Formula & Symmetry & Theory & Result \\
\hline
HgBeS2 & R3m & PBEsol & elastic stiffness c13 52.94 GPa; elastic stiffness c33 169.9 GPa; elastic stiffness c44 29.58 GPa; isotropic Poisson ratio (VRH) 0.320; longitudinal sound velocity vl (polycrystalline) 4.289 km/s; isotropic aggregate VS 2.207 km/s \\
TaCo₂Ni & No. 119 & SOGGA & density of states within about 0.2 eV of the Fermi energy 0.854 states/eV per atom; Fermi velocity averaged over the Fermi surface 2.274 10⁵ m/s; spin polarisation near the Fermi level -49.97 %; maximum site-projected spin moment 0.961 μB \\